{"compound": "AlF3", "system": "PKA on the F sublattice, α-AlF3 structure, struck atom bonded to 2 Al, 176-atom cell, T = 0 K, recoil about 3° off [0001] and 54° off the nearest bond vector, passing 0.8 Å from the F atom 4.1 Å ahead, one 15.7 eV recoil run", "method": "r2SCAN molecular dynamics", "kinetic energy of the struck atom (at 2.67 fs) [eV]": 15.03, "kinetic energy of the struck atom (at 4.46 fs) [eV]": 13.93, "kinetic energy of the struck atom (at 6.27 fs) [eV]": 12.50, "kinetic energy of the struck atom (at 9.11 fs) [eV]": 10.18, "kinetic energy of the struck atom (at 13.31 fs) [eV]": 7.28, "kinetic energy of the struck atom (at 21.01 fs) [eV]": 4.12}
{"compound": "WSe2", "system": "recoiling W atom, 2H polytype, bonded to 6 Se, 150-atom cell at 0 K, at r2SCAN+rVV10's lattice, kicked about 3° off the line of one of its bonds, away from that neighbour, 42° from pointing at a bonded neighbour, 47° from the c axis, on a line that passes 1.4 Å from the Se atom 3.9 Å ahead, one trajectory after a recoil of 24.8 eV", "method": "r2SCAN molecular dynamics", "kinetic energy of the struck atom (at 9.71 fs) [eV]": 22.00, "kinetic energy of the struck atom (at 14.47 fs) [eV]": 18.95, "kinetic energy of the struck atom (at 19.65 fs) [eV]": 15.32, "kinetic energy of the struck atom (at 28.6 fs) [eV]": 10.71, "kinetic energy of the struck atom (at 42.31 fs) [eV]": 7.43, "kinetic energy of the struck atom (at 64.35 fs) [eV]": 4.10}
{"compound": "InGaZnO4", "system": "PKA on the O sublattice, layered, ordered Ga/Zn sites, lattice constants b < a < c, 2 Ga + 2 Zn neighbours, 182 atoms, T = 0 K, PKA direction [1 -0.3 -0.75], 42° from the nearest bond direction, impact parameter 0.3 Å on the O atom 2.6 Å along the path, single run with E_PKA = 24.8 eV", "method": "r2SCAN molecular dynamics", "remark": "may be off, as a trajectory didn't conserve energy well", "kinetic energy of the struck atom (at 28.01 fs) [eV]": 0.11, "kinetic energy of the struck atom (at 42.02 fs) [eV]": 2.16, "kinetic energy of the struck atom (at 62.42 fs) [eV]": 1.36, "kinetic energy of the struck atom (at 93.19 fs) [eV]": 0.74, "kinetic energy of the struck atom (at 138.79 fs) [eV]": 0.15, "kinetic energy of the struck atom (at 209.22 fs) [eV]": 0.15}
{"compound": "WS2", "system": "PKA on the S sublattice, 2H polytype, bonded to 3 W, 150-atom supercell at 0 K, r2SCAN+rVV10 lattice, recoil along [0.7 0.3 -1 0.48], 31° off a bond direction, passing 0.8 Å from the S atom 4.4 Å ahead, single trajectory at 56.3 eV recoil", "method": "r2SCAN molecular dynamics", "kinetic energy of the struck atom (at 39.24 fs) [eV]": 15.73, "kinetic energy of the struck atom (at 58.14 fs) [eV]": 9.62, "kinetic energy of the struck atom (at 89.43 fs) [eV]": 0.19, "kinetic energy of the struck atom (at 133.63 fs) [eV]": 1.98, "kinetic energy of the struck atom (at 197.01 fs) [eV]": 2.17, "kinetic energy of the struck atom (at 293.95 fs) [eV]": 1.68}
{"compound": "HfO2", "system": "recoiling Hf atom, monoclinic baddeleyite structure, axes a < b < c, β = 99°, bonded to 7 O, 192-atom cell at 0 K, kicked about 3° off the line of one of its bonds, away from that neighbour, 16° from pointing at a bonded neighbour, 68° from the c axis, on a line that passes 0.6 Å from the O atom 2.1 Å ahead, one trajectory after a recoil of 61.6 eV", "method": "r2SCAN molecular dynamics", "kinetic energy of the struck atom (at 8.2 fs) [eV]": 55.34, "kinetic energy of the struck atom (at 12.42 fs) [eV]": 45.20, "kinetic energy of the struck atom (at 18.38 fs) [eV]": 33.86, "kinetic energy of the struck atom (at 27.21 fs) [eV]": 24.09, "kinetic energy of the struck atom (at 42.11 fs) [eV]": 14.21, "kinetic energy of the struck atom (at 61.87 fs) [eV]": 6.24}
{"compound": "AlSb", "space_group": "F-43m", "system": "recoiling Al atom, bonded to 4 Sb, 144-atom cell at 0 K, kicked along [-1 1 0.2], 43° from pointing at a bonded neighbour, on a line that passes 0.6 Å from the Al atom 4.3 Å ahead, one trajectory after a recoil of 9.95 eV", "method": "r2SCAN molecular dynamics", "kinetic energy of the struck atom (at 36.41 fs) [eV]": 5.46, "kinetic energy of the struck atom (at 54.12 fs) [eV]": 3.43, "kinetic energy of the struck atom (at 82.91 fs) [eV]": 1.84, "kinetic energy of the struck atom (at 122.26 fs) [eV]": 1.01, "kinetic energy of the struck atom (at 179.82 fs) [eV]": 0.28, "kinetic energy of the struck atom (at 272.34 fs) [eV]": 0.08}
{"compound": "GaP", "space_group": "F-43m", "system": "recoiling P atom, bonded to 4 Ga, 144-atom cell at 0 K, kicked about 3° off [100], 52° from pointing at a bonded neighbour, on a line that passes 1.8 Å from the Ga atom 4.2 Å ahead, one trajectory after a recoil of 13.1 eV", "method": "r2SCAN molecular dynamics", "kinetic energy of the struck atom (at 3.76 fs) [eV]": 12.38, "kinetic energy of the struck atom (at 5.04 fs) [eV]": 11.85, "kinetic energy of the struck atom (at 7.69 fs) [eV]": 10.47, "kinetic energy of the struck atom (at 12.04 fs) [eV]": 8.13, "kinetic energy of the struck atom (at 17.01 fs) [eV]": 6.22, "kinetic energy of the struck atom (at 26.73 fs) [eV]": 4.54}
{"compound": "hexagonal AlN", "space_group": "P6_3mc", "system": "PKA on the Al sublattice, wurtzite phase, recoil atom with 4 N bonds, 192-atom simulation cell, 0 K, recoil direction [-0.52 1 -0.48 0.13] at 41° to a bonded neighbour, trajectory missing the Al atom 3.1 Å ahead by 0.4 Å, one trajectory, 61.6 eV recoil", "method": "r2SCAN molecular dynamics", "kinetic energy of the struck atom (at 405.54 fs) [eV]": 0.40, "kinetic energy of the struck atom (at 609.14 fs) [eV]": 0.01}